compound	space group	method	result
hexagonal Pd<sub>2</sub>BiAs	P-6m2, hexagonal	DFT (PBE)	calculated density 9.997 g/cc; average nearest-neighbor distance 2.717 angstrom; unit-cell parameter a 4.007 angstrom; lattice parameter c 5.936 angstrom; average distance from the As site to its 6 nearest neighbors 2.683 angstrom
tetragonal BaPCl	I4mm, tetragonal	DFT (PBEsol)	calculated density 3.727 g/cc; average nearest-neighbor distance 2.546 angstrom; unit-cell parameter a 4.389 angstrom; lattice parameter c 9.425 angstrom; average distance from the Ba site to its 5 nearest neighbors 3.216 angstrom
cubic Ir<sub>2</sub>Hg<sub>2</sub>O<sub>7</sub>	Fd-3m, cubic	DFT (PBE)	calculated density 10.87 g/cc; average nearest-neighbor distance 2.034 angstrom; unit-cell parameter a 10.31 angstrom; average distance from the Ir site to its 6 nearest neighbors 1.960 angstrom
HfZrTi2N4	Fmmm	DFT (r2SCAN)	calculated density 8.104 g/cc; average nearest-neighbor distance 2.195 angstrom